At the MACE-MPA-0 (machine-learned potential) level, HfY2SiO7 (space group #8) (ε_[001] = -0.5%, uniaxial) shows an E_strain of 0.094 meV per atom and a uniaxial stress (tension positive) of -0.399 GPa.

According to vdW-DF-C09, hexagonal BN (uniaxially strained by -3% along [1-100], zero transverse strain) has an E_strain of 23.73 meV per atom and a uniaxial stress (tension positive) of -29.99 GPa.

At the PBE+D3(BJ) level, ZrMoS4 (zirconium molybdenum sulfide) (space group #187) (ε_[0001] = -0.8%, uniaxial) shows an E_strain of 0.314 meV per atom and a uniaxial stress (tension positive) of -0.485 GPa.

At the DFT (PBEsol) level, LaBN2 (space group #2) (+3% biaxial strain parallel to (010), zero out-of-plane strain) shows an E_strain of 21.92 meV per atom and an avg. in-plane stress (+ = tension) of 9.049 GPa.